MS1 run on Ruddlesden-Popper barium orthostannate (space group #139), +1.5% uniaxial deformation along [100] finished: calculated Eg^dir = 3.483 eV
HSE06 hybrid DFT run on ordered WS1.5Se0.5 (space group #44) finished: volume = 19 Å³ per atom